Computed values

| Compound | Symmetry | Functional | Remark | Magnetization M [μB per atom] |
|---|---|---|---|---|
| ZnTeSeO5 | Cc | r2SCAN+rVV10 | - | 0.00 |
| monoclinic scandium tin telluride Sc2Sn3Te6 | C2/m | r2SCAN+rVV10 | - | 0.00 |
| rutile FeO2 | - | r2SCAN+U | - | 0.00 |
| rhombohedral hafnium mercury carbide Hf2HgC | R-3m | r²SCAN | - | 0.00 |
| Y3GaN2 | P63/mmc | r²SCAN | - | 0.00 |
| Hf2BeB3 | P-6m2 | r²SCAN | - | 0.00 |
| alpha-IrSn4 | - | r²SCAN | - | 0.00 |
| Nb2GaSi3 | Amm2 | r²SCAN | - | 0.00 |
| Ni2GeO4 | Fd-3m | r2SCAN+U+rVV10 | - | 0.00 |
| trigonal platinum hafnium sulfide Pt2HfS6 | P3m1 | r2SCAN+rVV10 | - | 0.00 |
| tetragonal zirconium niobium telluride Zr2NbTe7 | I4/mmm | r2SCAN+rVV10 | - | 0.00 |
| orthorhombic PaPo2Te3 | Cmcm | vdW-DF-cx | - | 0.00 |
| Mg3P2 | Ia-3 | r²SCAN | - | 0.00 |
| monoclinic NaGe2Br5 | C2 | r2SCAN+rVV10 | - | 0.00 |
| monoclinic thallium gallium oxide TlGaO2 | C2 | r2SCAN+rVV10 | - | 0.00 |
| Sc2ZrTe2 | I4/mmm | r²SCAN | the magnetic order is undecided | 0.16 |
| trigonal NaLi2Y2Zr4N8 | P3m1 | GGA-PBEsol | - | 0.00 |
| Mg3N | R-3c | GGA-PBEsol | - | 0.00 |
| triclinic TlLa2NbMo2O12 | P-1 | r²SCAN | - | 0.00 |
| K4Sr12Sn7Bi12 | P-43n | r2SCAN+rVV10 | - | 0.00 |
| hexagonal scandium zirconium tin boride Sc2Zr3Sn3B | P6_3/mcm | r²SCAN | the magnetic order is undecided | 0.00 |
| orthorhombic NaCaDyZn3O6 | P2_12_12_1 | r²SCAN | 4f moments left out | 0.00 |
| tetragonal CaIn2GeN4 | I-42m | r²SCAN | - | 0.00 |
| orthorhombic niobium tungsten boride NbW2B3 | Cmcm | r2SCAN+D4 | - | 0.00 |
| Rb2W3Mo3Te3Se3 | P-6 | r2SCAN+rVV10 | - | 0.00 |
| cryolite-type Na3CrF6 | - | HSE | the magnetic order is undecided | 0.30 |
| orthorhombic SnBrF | P2_12_12_1 | r²SCAN | - | 0.00 |
| trigonal Mg3Sb2 | - | r2SCAN+rVV10 | - | 0.00 |
| rhombohedral terbium yttrium nitride Tb4YN3 | R-3m | r²SCAN | 4f moments left out | 0.00 |
| orthorhombic rubidium mercury germanide Rb2HgGe | Cmcm | r2SCAN+rVV10 | - | 0.00 |
| orthorhombic zirconium titanium nitride Zr2TiN | Immm | r²SCAN | - | 0.00 |
| tetragonal intermetallic CaMnSn | P4/nmm | r²SCAN | - | 0.00 |